VO[BO2(OH)2] (P-1) was studied in r2SCAN+U+rVV10, where its formation enthalpy equals -1.92 eV atom⁻¹.

Mg6Ti9N16 (P2) was studied in HSE06, where its formation enthalpy equals -1.41 eV atom⁻¹.

NiZnMgO3 (P3m1) was studied in HSE06, where its formation enthalpy equals -1.90 eV atom⁻¹.

BiLuLi2Te4 (P2/m) was studied in r2SCAN+rVV10, where its formation enthalpy equals -1.02 eV atom⁻¹.